Task: estimate the r2SCAN result for a (001) slab of NiTi7N8 (space group P21/m, no. 11).
Answer: surface energy 1.17 J/m^2

Q: What does r2SCAN give for HfMo2Mn (space group P1, no. 1)?
A: The net magnetic moment μ is 0.09 μ_B/atom.

Q: What does r2SCAN give for Mg7Si2Sb2 (space group Cmm2)?
A: The volume per atom is 24.7 Å³ per atom.

Task: estimate the r2SCAN+U result for Co2IrO4 (space group Imma, no. 74).
Answer: enthalpy of formation -1.10 eV per atom

Task: estimate the TASK result for LaAg3Sc2O6 (space group P63/mcm, no. 193).
Answer: calculated E_g^dir − E_g (TASK) 0.00 eV

Task: estimate the r2SCAN+rVV10 result for BiRuF7 (space group C2/m, no. 12).
Answer: crystallographic density D_x 6.34 g/cm^3, signed distance to the hull of all other phases (positive above) 61 meV atom⁻¹ and cohesive energy per atom 3.92 eV per atom

Task: estimate the r2SCAN result for the (100) surface of LiMgCr6GaC3 (space group Ama2).
Answer: surface energy 1.40 J/m^2

Q: What does PBEsol give for Ni2Pd2H (space group P4/mmm, no. 123)?
A: The bulk modulus K is 203 GPa.

Task: estimate the r2SCAN result for MnAl3Ge (space group Imm2).
Answer: enthalpy of formation -0.09 eV per atom

Task: estimate the diffusion Monte Carlo on cohesion (with LDA's fixed nodes, against r2SCAN+rVV10) result for 2H-SiC (space group P63mc).
Answer: DMC correction to the cohesive energy -0.07 eV per atom

Task: estimate the r2SCAN result for V14Mo31N48 (space group P-31m, no. 162).
Answer: calculated electronic band gap 0.00 eV

Task: estimate the HSE06 result for pyrochlore Gd2Hf2O7.
Answer: calculated electronic band gap 5.00 eV